DFT results

r2SCAN meta-GGA run on κ-Na2Si2O5 finished: shear modulus = 33 GPa, Young's modulus = 79 GPa [experimental value: Na2Si2O5 (amorphous): shear modulus 22.9 GPa, Young's modulus 60.3 GPa]
r2SCAN meta-GGA run on Mg2In (Pnma) finished: width of the hyperbolic range of photon energy = 0.00 eV, chroma C* = 1, lightness L* = 94, redness a* = 0.00, yellowness b* = 1, least plasma energy over polarisations = 6.39 eV
DFT (PBEsol) run on RbCd2Sb2 (I4/mmm) finished: volume = 30.2 Å³ per atom
HSE06 hybrid DFT run on KPH2 (Imm2) finished: calculated least direct gap = 3.06 eV